Calculated properties

Task: estimate the DD-PBE0 on HSE06 geometries result for the P_Ge–Al_Ge pair in quartz-type germania (charge +1, spin 1/2, about C1 symmetry, nucleus: Ge with 4 O at 1.72 to 1.75 Å, 3.48 Å from the atom with the most spin) (remark: HSE06, which gave the structure, may spread the hole too far).
Answer: e²qQ/h of ⁷³Ge 12.4 MHz and N↑ − N↓ in the atom's Voronoi cell -0.001 electrons